Calculated properties

formula	system	functional	remark	IR intensity per cell with the field normal to the surface [km/mol]
clean Si(001)-(2×1) surface	band of the umbrella of GeH3 bonded to Ge (one mode per cell) at the reacting site after the step GeH4(g) → GeH3* + H* (at neighbouring atoms of two dimers in one row (bare Ge and bare Ge)), 2.4 nm² surface cell	rev-vdW-DF2	not checked against measurements; the product may have lower forms	110
SiO2(101) (α-cristobalite, 4.9 single silanols/nm²)	band of the Si-O stretch of O bonded to Hf and Si (mixed with the Hf-O stretch of O bonded to Hf and Si; one mode per cell) at the reacting site after the step O-HfCl3* + H2O → O-HfCl2(OH)* + HCl (earlier: HfCl4 binds at O-H and loses Cl as HCl), 1.6 nm² surface cell	PBEsol	not checked against measurements; the product may have lower forms	7.5
β-Si3N4(0001) with 6.0 NH2 and 6.0 NH per nm²	band of the bend of NH bonded to two Si (the higher in wavenumber of 2 such; 3 modes per cell) at the reacting site after the step N-H* + SiH2I2 → N-SiH2I* + HI, 1.5 nm² cell	r2SCAN+rVV10	not checked against measurements; the product may have lower forms	120